Simulation summary

| Compound | Space group | System | Functional | Remark | Isotropic hyperfine interaction with the oxygen-17 nucleus [MHz] | Axial component of the ¹⁷O hyperfine tensor, (A∥ − A_iso)/2 [MHz] | CQ(¹⁷O) [MHz] | Local spin population from Voronoi analysis [electrons] |
|---|---|---|---|---|---|---|---|---|
| bixbyite indium oxide | Ia-3, No. 206 | Ti–vacancy complex (TiIn–VIn), charge -1, spin 1/2, on the In site with 6 O at a mean 2.18 Å and the In site with 6 O at a mean 2.19 Å, about C1 symmetry, nucleus: O with 3 In at 2.11 to 2.12 Å, 3.04 Å from the atom with the most spin | PBEsol on HSE06 geometries | this charge is never the stable one | -10.5 | -18.9 | 1.67 | 0.127 |